DFT results

Crystal, Space group, System, Method, Result
tetragonal spinel LiZnNbO4, P4322, "(001) surface, ending in half a plane of Zn over O", r²SCAN, outward relaxation of surface Zn atoms relative to the slab center -0.58 Å
hexagonal SrCuSb (0001), "P63/mmc, No. 194", terminated by a half-occupied layer of Sr over CuSb, r2SCAN+rVV10, outward relaxation of surface Sr atoms relative to the slab center -0.35 Å
monoclinic V2Se (100), "C2/m, No. 12", terminated by Se over V, r²SCAN, outward relaxation of surface Se atoms relative to the slab center 0.07 Å
Y2Co3Ni, R-3m, "(0001) surface, ending in half a plane of Ni over Y", r²SCAN, outward relaxation of surface Ni atoms relative to the slab center -0.34 Å
Na2ThF6, P321, "(10-11) surface, ending in half a plane of F over F and NaF", r²SCAN, outward relaxation of surface F atoms relative to the slab center -0.10 Å
hexagonal Na3P, P63/mmc, "(10-11) surface, ending in Na over 2 Na", r²SCAN, outward relaxation of surface Na atoms relative to the slab center -0.33 Å
orthorhombic SrPd2Al5 (011), "Immm, No. 71", terminated by a half-occupied layer of Sr over Al, r²SCAN, outward relaxation of surface Sr atoms relative to the slab center -0.18 Å
rock-salt NdP (110), -, terminated by NdP over NdP, r²SCAN, outward relaxation of surface Nd atoms relative to the slab center -0.17 Å; outward relaxation of surface P atoms relative to the slab center -0.02 Å